First-principles data

Crystal & Case & Method & Remark & Result \\
\hline
O vacancy complexed with added fluorine near the interface of a HfO2 film with its Si(001) substrate & located 1.1 Å into the amorphous HfO2 film from interface 1, the upper (001) silicon surface & HISS & one site in one model; a metastable level in HSE06; includes a wider rearrangement of the stack; the same calculation in HSE06 missed its lab check & E(0/-1) − EV, with EV of Si 0.53 eV \\
interstitial hydrogen near the interface between SiO2 and Si(111) & distance to interface 1 = 2.0 Å, in a-SiO2, CN(O) = 1 at q = +1, CN(Si) = 1 at q = -1 & HISS & one site in one model; its rebonding leaves an atom further out short of a bond; the defect moves or rebonds away from this site; its depth differs with its charge; the same calculation in HSE06 missed its lab check & E(0/-1) − EV, with EV of Si 1.21 eV \\
P on Si's site with added H near the interface of HfO2/SiO2 on Si(001) & 3.1 Å beneath the top (001) surface of Si in contact with SiO2, interface 1 & HSE & one site in one model; a metastable level; the passivant doesn't stay bonded at the defect; this method missed its lab check & E(+2/+1) − EV, with EV of Si 0.23 eV; E(+1/0) − EV, with EV of Si 0.06 eV \\
an O vacancy with added F near the interface of Si4O5N2 on Si(001) & 4.7 Å into the amorphous Si4O5N2 from interface 1 & TASK & one site in one model; its depth differs with its charge; the same calculation in HSE06 missed its lab check & E(+1/0) − EV, with EV of Si 0.23 eV \\